Calculated properties

- BaMnP2O7(01-1) surface (space group P-1), O-terminated, with O and Ba beneath, from the bulk band edges: r²SCAN+U ionisation energy 5.35 eV
- quadruple perovskite CaCu3Mn4O12 (space group Im-3), (310) surface, ending in Cu (out of Cu2Mn2) over 3 O, from the bulk band edges: r²SCAN ionisation energy 5.43 eV
- C2H7GdO8S (space group P-1), (01-1) surface, ending in H (out of HO) over H (out of GdC2H2O2), O, O, H, H, H, GdC2HO2 (out of GdC2H2O2), O (out of HO) and O, from the bulk band edges: HSE ionisation energy 7.38 eV
- InNb3O9(10-2) surface (space group P21), terminated by 2 O, with 2 O and O beneath, from the bulk band edges: HSE ionisation energy 8.73 eV